We ran GGA-PBEsol on Sc$_{4}$TlAl (P$\bar{6}$m2) (remark: the magnetic order is undecided) and found that its total magnetic moment per atom is 0.14 Bohr magnetons per atom.
We ran r²SCAN on GaHf$_{3}$N$_{2}$ (P6$_{3}$/mmc) and found that its total magnetic moment per atom is 0.00 Bohr magnetons per atom.
We ran r²SCAN on Cu$_{16}$Zn$_{7}$FeSn$_{8}$S$_{32}$ (I$\bar{4}$) (remark: the magnetic order is undecided) and found that its total magnetic moment per atom is 0.06 Bohr magnetons per atom.
We ran r²SCAN on Ti$_{3}$PtC (Imma) and found that its total magnetic moment per atom is 0.00 Bohr magnetons per atom.
We ran r²SCAN on BaMg$_{11}$Ag (C2/m) and found that its total magnetic moment per atom is 0.00 Bohr magnetons per atom.
When β′-MoO3 (P21/c) is calculated with r2SCAN+U+rVV10, the total magnetic moment per atom is 0.00 Bohr magnetons per atom.
We ran HSE06 on La2SF4 (P-3m1) and found that its total magnetic moment per atom is 0.00 Bohr magnetons per atom.
When Ga8SbAs7 (F-43m) is calculated with HSE06, the total magnetic moment per atom is 0.00 Bohr magnetons per atom.
When Sc$_{2}$ZrN$_{3}$ (C2/m) is calculated with r²SCAN, the total magnetic moment per atom is 0.00 Bohr magnetons per atom.
When pyrochlore Ho$_{2}$V$_{2}$O$_{7}$ is calculated with r²SCAN (remark: 4f moments left out), the total magnetic moment per atom is 0.18 Bohr magnetons per atom.
We ran r²SCAN on Sc$_{2}$CuSe (Cmcm) and found that its total magnetic moment per atom is 0.00 Bohr magnetons per atom.
When BaZr$_{5}$O$_{11}$ (P2$_{1}$/c) is calculated with r²SCAN, the total magnetic moment per atom is 0.00 Bohr magnetons per atom.